Calculated properties

According to HSE06+D3, BaSb₂F₁₂ in P1̄, #2 has a formation energy of -2.77 eV/atom.